First-principles data

reaction Mo(C6H6)(CO)3(g) + 3/2 (CH3)2NNH2(g) → Mo(s) + C6H6(g) + 3/2 HN(CH3)2(g) + 3/2 CO2(g) + 3/2 HCN(g) / ωB97M-V with measured sublimation enthalpies (remark: this method missed its lab check) / heat of reaction at 298 K (ΔH): -1.78 eV
reaction Ir(EtCp)(cod)(g) + AlI3(g) + 9/2 H2(g) → IrAl(s) + 15/2 C2H4(g) + 3/2 I2(g), cod: 1,5-cyclooctadiene / CCSD(T) with measured sublimation enthalpies and rev-vdW-DF2's formation energy of the solid / heat of reaction at 298 K (ΔH): 3.90 eV
reaction RhCp(CO)2(g) + 10 HCOOH(g) → Rh(s) + 17 CO(g) + 15/2 H2(g) + 5 H2O(g) / ωB97M(2) with measured sublimation enthalpies (remark: the same calculation in ωB97M-V missed its lab check) / heat of reaction at 298 K (ΔH): 9.40 eV
reaction Ru(CH2CHCH2)2(cod)(g) + 39/2 O2(g) → Ru(s) + 14 CO2(g) + 11 H2O(g), cod: 1,5-cyclooctadiene / CCSD(T) with measured sublimation enthalpies / heat of reaction at 298 K (ΔH): -87.45 eV
reaction 2 RuH2(PF3)4(g) + 3 SiHCl3(g) + H2(g) → Ru2Si3(s) + 8 PF3(g) + 9 HCl(g) / ωB97M-V with measured sublimation enthalpies and rev-vdW-DF2's formation energy of the solid (remark: this method missed its lab check) / heat of reaction at 298 K (ΔH): 7.68 eV
reaction 2 Ni(PF3)4(g) + SiCl4(g) + 2 H2(g) → Ni2Si(s) + 8 PF3(g) + 4 HCl(g) / ωB97M-V with measured sublimation enthalpies and rev-vdW-DF2's formation energy of the solid (remark: this method missed its lab check) / heat of reaction at 298 K (ΔH): 3.44 eV
reaction Ir(acac)(CO)2(g) + N2H4(g) → Ir(s) + 1/2 C2H4(g) + 2 HCN(g) + 4 CO(g) + 7/2 H2(g), acac: acetylacetonate / CCSD(T) with measured sublimation enthalpies / heat of reaction at 298 K (ΔH): 4.37 eV
reaction Ni(iPr-amd)2(g) + 6 SiH2Cl2(g) → NiSi2(s) + 2 CH3CH(CH3)NC(CH3)NC(CH3)CH3(g) + 4 SiHCl3(g) + 5 H2(g), iPr-amd: N,N'-diisopropylacetamidinate / ωB97M-V with measured sublimation enthalpies and rev-vdW-DF2's formation energy of the solid (remark: this method missed its lab check) / heat of reaction at 298 K (ΔH): -0.93 eV
the reaction MoCl5(g) + 2 SiHCl3(g) + 9/2 H2(g) → MoSi2(s) + 11 HCl(g) / ωB97M(2) with measured sublimation enthalpies and rev-vdW-DF2's formation energy of the solid (remark: the same calculation in ωB97M-V missed its lab check) / heat of reaction at 298 K (ΔH): 2.32 eV
reaction Ni(iPr-dad)2(g) + SiH3CH3(g) → NiSi(s) + 11/3 CH3CCH(g) + 2 CH3CN(g) + 2 HCN(g) + 23/3 H2(g), iPr-dad: 1,4-diisopropyl-1,4-diazabutadiene / ωB97M-V with measured sublimation enthalpies and rev-vdW-DF2's formation energy of the solid (remark: this method missed its lab check) / heat of reaction at 298 K (ΔH): 11.01 eV
the reaction Ti(N(CH3)2)2Cl2(g) + 15/4 [AlH(CH3)2]2(g) → Al3Ti(s) + 2 Al(N(CH3)2)(CH3)2(g) + 2 Al(CH3)2Cl(g) + 1/2 AlH2(CH3)(g) + 13/2 CH4(g) / ωB97M(2) with measured sublimation enthalpies and rev-vdW-DF2's formation energy of the solid (remark: the same calculation in ωB97M-V missed its lab check) / heat of reaction at 298 K (ΔH): -2.56 eV
reaction 3 MoBr4(g) + 1/2 Si2Cl6(g) + 15/2 H2(g) → Mo3Si(s) + 12 HBr(g) + 3 HCl(g) / ωB97M(2) with measured sublimation enthalpies and rev-vdW-DF2's formation energy of the solid (remark: the same calculation in ωB97M-V missed its lab check) / heat of reaction at 298 K (ΔH): 1.28 eV
reaction Ti(N(CH3)2)3Cp(g) + 1/2 [AlCl3]2(g) + 7/2 H2(g) → TiAl(s) + CpH(g) + 3 HN(CH3)2(g) + 3 HCl(g) / ωB97M(2) with measured sublimation enthalpies and rev-vdW-DF2's formation energy of the solid (remark: the same calculation in ωB97M-V missed its lab check) / heat of reaction at 298 K (ΔH): 5.14 eV
reaction Ru(chd)(CO)3(g) + SiH3CH3(g) → RuSi(s) + chd(g) + 1/6 C6H6(g) + 3 CO(g) + 5/2 H2(g), chd: 1,3-cyclohexadiene / CCSD(T) with measured sublimation enthalpies and rev-vdW-DF2's formation energy of the solid / heat of reaction at 298 K (ΔH): 1.06 eV
the reaction 3 RhF6(g) + 17/2 SiH4(g) → Rh3Si4(s) + 9/2 SiF4(g) + 17 H2(g) / ωB97M(2) with measured sublimation enthalpies and rev-vdW-DF2's formation energy of the solid (remark: the same calculation in ωB97M-V missed its lab check) / heat of reaction at 298 K (ΔH): -58.83 eV